Task: estimate the HSE06 result for interstitial H in theta-Al2O3 (space group C2/m) (charge 0, spin 1/2, about Cs symmetry, nucleus: Al with 6 O at 1.83 to 2.01 Å, 4.29 Å from the atom with the most spin) (remark: this charge is never the stable one).
Answer: quadrupole coupling constant CQ(²⁷Al) 4.24 MHz, EFG asymmetry parameter η 0.88, spin density integrated over the atom's Voronoi cell 0.005 electrons, s-projected spin magnetization within the atom's PAW sphere 0.002 electrons, l = 1 component of the spin population in the atom's PAW sphere 0.003 electrons and d-orbital spin population in the atom's PAW sphere 0.001 electrons

Q: What does HSE06 give for a vacancy of N in wurtzite AlN (space group P63mc) (charge 0, spin 1/2, about Cs symmetry, nucleus: Al with 4 N at 1.88 to 1.90 Å, 5.89 Å from the atom with the most spin, mean of 2 alike)?
A: The quadrupole coupling constant CQ(²⁷Al) is 1.98 MHz, the EFG asymmetry parameter η is 0.37, the spin density integrated over the atom's Voronoi cell is 0.006 electrons, the s-projected spin magnetization within the atom's PAW sphere is 0.001 electrons, the l = 1 component of the spin population in the atom's PAW sphere is 0.002 electrons and the d-orbital spin population in the atom's PAW sphere is 0.001 electrons.